optB88-vdW predicts that a Pb dopant on an Al site (Pb(Al)) in Pd3Al in #140 (substitution level 1/8) (remark: doubtful: it includes the strain energy of another functional's geometry) has a substitution energy of 1.84 eV.